Simulation summary

Task: estimate the CHGNet 0.3.0 (machine-learned potential) result for RuIr (No. 187).
Answer: atomic volume 14.2 Å^3/atom

Q: What does PBE+D3(BJ) give for W2MoVS8 (No. 25) (-0.75% (010) biaxial strain)?
A: The atomic volume is 16.9 Å^3/atom.

Task: estimate the PBE result for Sn3Se2Te (No. 164) (-1.5% (0001) biaxial strain).
Answer: atomic volume 28.9 Å^3/atom

Q: What does r2SCAN give for B6P5N (No. 8) (remark: doubtful)?
A: The average electron effective mass is 0.38 m₀.

Q: What does MACE-MPA-0 (machine-learned potential) give for Pd8In3Bi (No. 187)?
A: The ΔE_f is -0.43 eV atom⁻¹.

Q: What does PBE+D3(BJ) give for CdHgCl2Br2 (No. 11) (uniaxial strain ∥ [010]: -1.6%)?
A: The unit cell dimension a is 6.889 Å, the b lattice parameter is 3.907 Å, the unit-cell parameter c is 12.46 Å, the crystallographic density D_x is 5.455 g/cm^3, the mean NN distance is 2.718 Å and the shortest Cd–neighbor distance in the first coordination shell is 2.657 Å.

Q: What does SevenNet-0 (machine-learned potential) give for Ti2Mo9Cu (C2/m)?
A: The ΔE_f is -0.10 eV atom⁻¹.

Task: estimate the PBE result for Zr3Si5C8 (No. 156) (uniaxial strain ∥ [0001]: +1%).
Answer: average electron effective mass 0.85 m₀